First-principles data

Q: What does r²SCAN give for tetragonal NaLiS (space group P4/nmm, #129)?
A: The S 3p PDOS per atom integrated over occupied states is 5.4 and the VBM-referenced center of mass of the occupied S 3p partial DOS is -1.21 eV.

Task: estimate the r²SCAN+rVV10 result for trigonal RbNi2Te3 (space group P-3m1, #164).
Answer: Rb 4p PDOS per atom integrated over occupied states 6.0, VBM-referenced center of mass of the occupied Rb 4p partial DOS -11.92 eV, Ni 3d PDOS per atom integrated over occupied states 8.9, VBM-referenced center of mass of the occupied Ni 3d partial DOS -1.77 eV, Te 5s PDOS per atom integrated over occupied states 1.8 and VBM-referenced center of mass of the occupied Te 5s partial DOS -11.51 eV

Q: What does r²SCAN give for tetragonal Ti3NbPt12 (space group P4/mmm, #123)?
A: The Ti 3d PDOS per atom integrated over occupied states is 2.7, the occupied Ti 3d band centre relative to E_F is -3.59 eV, the Nb 4d PDOS per atom integrated over occupied states is 4.1, the occupied Nb 4d band centre relative to E_F is -4.30 eV, the Pt 5d PDOS per atom integrated over occupied states is 8.9 and the occupied Pt 5d band centre relative to E_F is -4.35 eV.

Task: estimate the r²SCAN result for cubic ScZrRuRh (space group F-43m, #216).
Answer: Sc 3d PDOS per atom integrated over occupied states 1.8, occupied Sc 3d band centre relative to E_F -2.68 eV, Zr 4d PDOS per atom integrated over occupied states 2.9, occupied Zr 4d band centre relative to E_F -2.97 eV, Ru 4d PDOS per atom integrated over occupied states 7.5 and occupied Ru 4d band centre relative to E_F -2.51 eV

Q: What does r²SCAN+U give for MgCr2O6 (space group Amm2)?
A: The Cr 3d PDOS per atom integrated over occupied states is 3.9, the VBM-referenced center of mass of the occupied Cr 3d partial DOS is -3.58 eV, the O 2p PDOS per atom integrated over occupied states is 4.8 and the VBM-referenced center of mass of the occupied O 2p partial DOS is -2.88 eV.

Q: What does r²SCAN give for orthorhombic Fe2Rh3Pt2 (space group Cmmm, #65)?
A: The Fe 3d PDOS per atom integrated over occupied states is 6.5, the occupied Fe 3d band centre relative to E_F is -3.38 eV, the Rh 4d PDOS per atom integrated over occupied states is 8.2, the occupied Rh 4d band centre relative to E_F is -2.95 eV, the Pt 5d PDOS per atom integrated over occupied states is 9.0 and the occupied Pt 5d band centre relative to E_F is -3.43 eV.

Q: What does r²SCAN give for monoclinic Li4InOsO6 (space group C2, #5)?
A: The In 5s PDOS per atom integrated over occupied states is 0.5, the VBM-referenced center of mass of the occupied In 5s partial DOS is -5.83 eV, the In 5p PDOS per atom integrated over occupied states is 0.7, the VBM-referenced center of mass of the occupied In 5p partial DOS is -4.64 eV, the Os 5d PDOS per atom integrated over occupied states is 5.3 and the VBM-referenced center of mass of the occupied Os 5d partial DOS is -4.23 eV.

Q: What does r²SCAN give for Sc4Co3Sb4 (space group Pm)?
A: The Sb 5p PDOS per atom integrated over occupied states is 3.9 and the occupied Sb 5p band centre relative to E_F is -3.59 eV.

Q: What does r²SCAN+rVV10 give for triclinic C5H10Cl3MoO2 (space group P-1, #2)?
A: The Mo 4d PDOS per atom integrated over occupied states is 3.8, the VBM-referenced center of mass of the occupied Mo 4d partial DOS is -4.35 eV, the H 1s PDOS per atom integrated over occupied states is 0.7, the VBM-referenced center of mass of the occupied H 1s partial DOS is -5.04 eV, the C 2p PDOS per atom integrated over occupied states is 2.9 and the VBM-referenced center of mass of the occupied C 2p partial DOS is -4.95 eV.

Q: What does r²SCAN+rVV10 give for triclinic AuCH5SBr3 (space group P1, #1)?
A: The Au 5d PDOS per atom integrated over occupied states is 9.4, the occupied Au 5d band centre relative to E_F is -3.73 eV, the C 2p PDOS per atom integrated over occupied states is 3.3, the occupied C 2p band centre relative to E_F is -6.09 eV, the H 1s PDOS per atom integrated over occupied states is 0.6 and the occupied H 1s band centre relative to E_F is -6.34 eV.

Task: estimate the r²SCAN result for monoclinic Ba2SrNbO6 (space group P2_1/c, #14).
Answer: Ba 5p PDOS per atom integrated over occupied states 5.9, occupied Ba 5p band centre relative to E_F -10.55 eV, Nb 4d PDOS per atom integrated over occupied states 2.5, occupied Nb 4d band centre relative to E_F -2.98 eV, O 2p PDOS per atom integrated over occupied states 5.1 and occupied O 2p band centre relative to E_F -1.49 eV

Task: estimate the r²SCAN+rVV10 result for monoclinic CdSbAt (space group P2_1/m, #11).
Answer: At 6p PDOS per atom integrated over occupied states 5.5 and VBM-referenced center of mass of the occupied At 6p partial DOS -2.37 eV

Task: estimate the r²SCAN result for monoclinic La7Rh4Pd (space group Cm, #8).
Answer: Pd 4d PDOS per atom integrated over occupied states 9.2 and occupied Pd 4d band centre relative to E_F -3.77 eV

Q: What does r²SCAN give for triclinic Ba6Y3Cu9O20 (space group P-1, #2)?
A: The Ba 5p PDOS per atom integrated over occupied states is 5.9, the occupied Ba 5p band centre relative to E_F is -11.37 eV, the Y 4d PDOS per atom integrated over occupied states is 1.2, the occupied Y 4d band centre relative to E_F is -3.71 eV, the Cu 3d PDOS per atom integrated over occupied states is 9.2 and the occupied Cu 3d band centre relative to E_F is -2.70 eV.

Task: estimate the r²SCAN result for orthorhombic Ho2NiSn6 (space group Cmmm, #65).
Answer: Ho 5d PDOS per atom integrated over occupied states 2.3, occupied Ho 5d band centre relative to E_F -2.31 eV, Ni 3d PDOS per atom integrated over occupied states 8.9, occupied Ni 3d band centre relative to E_F -2.11 eV, Sn 5s PDOS per atom integrated over occupied states 1.4 and occupied Sn 5s band centre relative to E_F -7.43 eV

Task: estimate the r²SCAN+rVV10 result for Na3AcBi2S6 (space group C2/m).
Answer: Bi 6s PDOS per atom integrated over occupied states 2.0, VBM-referenced center of mass of the occupied Bi 6s partial DOS -9.39 eV, Bi 6p PDOS per atom integrated over occupied states 2.1, Ac 6d PDOS per atom integrated over occupied states 1.8, Ac 5f PDOS per atom integrated over occupied states 0.5 and VBM-referenced center of mass of the occupied Ac 5f partial DOS -3.01 eV